Computed values

hexagonal SnCoLa (P63/mmc) by r2SCAN meta-GGA -> volume 25 Å³/atom
monoclinic Ta7Si (P21/m) by r2SCAN meta-GGA -> volume 17 Å³/atom
CoAlB (Pnma) by r2SCAN meta-GGA -> volume 10 Å³/atom
rhombohedral In2Zn3N4 (R3m) by r2SCAN meta-GGA -> volume 14 Å³/atom
hexagonal Ta3Sb4 (P63/m) by r2SCAN+rVV10 -> volume 26 Å³/atom
monoclinic GaScO2 (P21/m) by r2SCAN meta-GGA -> volume 14 Å³/atom
orthorhombic W2SiO6 (Pnma) by r2SCAN meta-GGA -> volume 11 Å³/atom
orthorhombic ZrPtAg2O5 (Pnma) by r2SCAN meta-GGA -> volume 13 Å³/atom
trigonal IrCo3Mn2 (P3m1) by r2SCAN meta-GGA -> volume 13 Å³/atom
Sc3InSe6 (P3m1) by r2SCAN+rVV10 -> volume 26 Å³/atom
monoclinic Ru2CuOI6 (P2/c) by r2SCAN+rVV10 -> volume 29 Å³/atom
orthorhombic Pt5CrNb (Amm2) by r2SCAN meta-GGA -> volume 15 Å³/atom
monoclinic W3SiN6 (P21) by r2SCAN meta-GGA -> volume 11 Å³/atom
CaAuGaO4 (P21/c) by r2SCAN meta-GGA -> volume 13 Å³/atom
orthorhombic Ba2Sb2Te5 (Pnma) by r2SCAN meta-GGA -> volume 37 Å³/atom
BiNi2TiO6 (Pnma) by r2SCAN+U+rVV10 -> volume 11 Å³/atom